H2CaCdO2Cl2 in P3m1, 1 + 1 superlattice | GW (G₀W₀@PBE) | computed band gap: 5.3 eV
MoTe2, atomically thin sheet, 180°-twisted bilayer, Te-on-Mo stacking | DFT-LDA | ionization potential: 5.0 eV
AgRbMg2F6 in P4/mmm, superlattice, 1/1 stacking | WC | mean electron effective mass: 0.62 electron masses
GaIn2P3 in P3m1 | DFT (PBEsol) | volume: 24 Å³ per atom
AlCuCoAs in Pmn2_1 | DFT (PBE) | volume: 14 Å³ per atom
Pd3CoSe2Te2 in P3m1 | AM05 | volume: 18 Å³ per atom
As2SSeI2 in Pmn2_1 | DFT-LDA | hole mass (harmonic mean over directions): 0.622 m_e
NiPt2Fe in Pmmm | DFT (PBEsol) | net magnetic moment: 1.0 μB per atom
paraelectric NbLiO3 | PW91 (remark: doubtful) | mean electron effective mass: 0.57 electron masses
ZnHgSeS in R3m, superlattice, 1/1 stacking | MACE-MPA-0 (machine-learned potential) | bulk modulus: 49 GPa
AlInScN3 in Cm | PET-OMat-S (machine-learned potential) | volume: 14 Å³ per atom
Au2NaK in P4/mmm | MACE-MPA-0 (machine-learned potential) | bulk modulus: 20 GPa